[DFT (r2SCAN)] tin tungsten oxide SnW2O8 [No. 13]: me* at 7° from a = 0.84 m₀, effective mass of electrons along the crystallographic b axis = 0.93 m₀, electron effective mass at 7° from the normal to the ab plane = 1.0 m₀
[r²SCAN+rVV10] thallium holmium protactinium sulfide Tl3Ho3PaS8 [No. 166]: in-plane (ab) electron effective mass = 2.1 m₀, electron effective mass along the c axis = 1.9 m₀
[r²SCAN+U+rVV10] CaMnBr4 [C2/m]: effective mass of electrons along the crystallographic b axis = 0.65 m₀
[r²SCAN+rVV10] K2Na2P2S6 [No. 12]: effective mass of electrons along the crystallographic b axis = 0.77 m₀, electron eff. mass (4° off the (100) normal) = 0.81 m₀, conduction-band effective mass at 4° from the c axis = 2.9 m₀
[DFT (r2SCAN)] calcium chromium tantalum nitride Ca3CrTa3N8 [No. 166]: in-plane (ab) electron effective mass = 0.35 m₀, electron effective mass along the c axis = 0.53 m₀
[r²SCAN+rVV10] PtTiS4 [C2/m]: conduction-band effective mass at 11° from the c axis = 0.27 m₀, effective mass of electrons along the crystallographic b axis = 0.61 m₀, electron eff. mass (11° off the (100) normal) = 2.0 m₀
[r²SCAN+U+rVV10] lithium titanium iodide Li6TiI8 [No. 166]: in-plane (ab) electron effective mass = 16 m₀, electron effective mass along the c axis = 24 m₀
[DFT (r2SCAN)] Cu5Zn4Te3O18 [C2/c]: effective mass of electrons along the crystallographic b axis = 7.3 m₀, me* at 18° from a = 44 m₀